Computed values

Crystal  Space group  System  Method  Density of states within about 0.2 eV of the Fermi level [states/eV per atom]
Ta₈W  I4/mmm  (100) surface plane, 4.9 Å film  DFT-HSE06  0.487